Computed values

gallium mononitride, magnesium-boron pair (Mg(Ga)–B(Ga)), charge 0, spin 1/2, about C1 symmetry, nucleus: N with 3 Ga at 1.93 to 1.94 Å, with the most spin
functional: HSE06
¹⁴N isotropic hyperfine coupling constant: 31.8 MHz
¹⁴N anisotropic hyperfine constant b (A∥ = a + 2b): 37.9 MHz
¹⁴N nuclear quadrupole coupling constant: 4.55 MHz
quadrupolar asymmetry parameter η_Q: 0.05
net spin within the atom's Voronoi cell: 0.833 electrons
s-projected spin magnetization within the atom's PAW sphere: 0.022 electrons

wurtzite AlN (P63mc), B on Al's site next to interstitial N, charge +1, spin 1, about Cs symmetry, nucleus: N with 1 N at 1.27 Å, 1 B at 1.62 Å and 1 Al at 2.02 Å, part of the defect and with the most spin
functional: HSE06
remark: the ground state is unsure
¹⁴N isotropic hyperfine coupling constant: 15.4 MHz
¹⁴N anisotropic hyperfine constant b (A∥ = a + 2b): 14.5 MHz
net spin within the atom's Voronoi cell: 0.836 electrons
s-projected spin magnetization within the atom's PAW sphere: 0.021 electrons
site-projected net spin of p character (PAW sphere): 0.579 electrons

β-trisilicon tetranitride, silicon-site silver, charge +1, spin 2, about Cs symmetry, nucleus: N with 2 Si at 1.69 to 1.71 Å and 1 Ag at 2.02 Å, 3.35 Å from the atom with the most spin, mean of 2 alike
functional: PBEsol on HSE06 geometries
remark: the ground state is unsure
¹⁴N isotropic hyperfine coupling constant: 3.85 MHz
¹⁴N anisotropic hyperfine constant b (A∥ = a + 2b): 2.43 MHz
¹⁴N nuclear quadrupole coupling constant: 1.00 MHz
net spin within the atom's Voronoi cell: 0.432 electrons

h-boron nitride, vacancy-carbon pair (v(N)–C(B)), at the measured lattice, charge -1, spin 1/2, about C1 symmetry, nucleus: N with 3 B at 1.42 to 1.63 Å, part of the defect, 2.8 Å from the atom with the most spin
functional: HSE06
remark: this charge is never the stable one
¹⁴N isotropic hyperfine coupling constant: 0.25 MHz
¹⁴N anisotropic hyperfine constant b (A∥ = a + 2b): 0.34 MHz
¹⁴N nuclear quadrupole coupling constant: -2.71 MHz
quadrupolar asymmetry parameter η_Q: 0.54
net spin within the atom's Voronoi cell: 0.004 electrons
site-projected net spin of p character (PAW sphere): 0.002 electrons